Simulation summary

orthorhombic SnGe2O6 (C222) was studied in HSE06@PBE, where its calculated band gap equals 4.14 eV.
Within HSE03, Ga5AlN6 (P31m) is found to have a calculated band gap of 3.14 eV.
Within revPBE+D3(BJ), rhombohedral NaBiSe2 (R-3m) (keeping the AgBiSe2 lattice) is found to have a calculated band gap of 0.97 eV.
Within DFT-HSE06, TiSi2C3 (P3m1) (-2.25% biaxial strain in the (0001) plane, other dimensions held) is found to have a calculated band gap of 1.79 eV.